Simulation summary

| compound | case | functional | remark | quadrupole coupling C_Q of ¹⁷O [MHz] |
|---|---|---|---|---|
| amorphous form of InGaZnO4 | O atom (bonded to 2 Ga and 1 Zn; to 1 In, 1 Ga and 2 Zn without the defect; 3.77 Å from the defect) at interstitial H (charge +1; as a hydroxyl; nearest metals Ga at 2.3 Å, Zn at 2.6 Å, In at 2.8 Å, In at 2.9 Å and In at 3.0 Å) | LAK on r2SCAN geometries | such values missed their lab check; a learned potential made the glass; includes a lasting rearrangement of the glass | -3.89 |
| amorphous In-Ga-Zn-O (In:Ga:Zn = 2:1:1) | O atom (bonded to 2 In and 1 Ga; 2.04 Å from the defect) at interstitial H (charge -1; as a hydroxyl; nearest metals Ga at 2.4 Å, In at 2.5 Å, In at 2.6 Å, Zn at 2.7 Å and In at 3.0 Å) | LAK on r2SCAN geometries | such values missed their lab check; a learned potential made the glass; it may ionize in a larger cell; metals trap two of the electrons, and in HSE06 such forms are almost never as stable as charge +1 | 4.59 |